a-InGaZnO$_{4}$ at a low density of 4.75 g/cm³, H atom (of a hydroxyl; nearest O at 0.971 and 2.58 Å; its O has Zn at 2.08 Å (which has 4 O), Zn at 2.13 Å (4 O), In at 2.17 Å (5 O)) at interstitial H (charge -1; as a hydroxyl; nearest metals Zn at 2.5 Å, In at 2.6 Å, Zn at 2.6 Å, In at 3.0 Å and Zn at 3.0 Å) by LAK on r²SCAN geometries (remark: such values missed their lab check, which had only other elements; a learned potential made the glass; it may ionize in a larger cell; metals trap two of the electrons, and in HSE06 such forms are almost never as stable as charge +1) → ²H quadrupole coupling constant C_Q 0.285 MHz, η$_{Q}$ 0.05